Simulation summary

At the r²SCAN molecular dynamics level, the recoil ejection of GeH2 from the surface of dimerized Si0.5Ge0.5(100) (2×1) precovered with one H per dimer atom and loaded with an additional 2.4 HF per nm² (kick along the outward normal to the group GeH2 as a whole, which has 1 Ge-Si and 1 Ge-Ge bonds to the surface and whose Ge lies 2.98 Å below the highest atom, 1.22 nm² cell at 0 K, one trajectory after a recoil of 5.64 eV) shows a vertical displacement of GeH2 at 323.8 fs of 3.51 angstrom.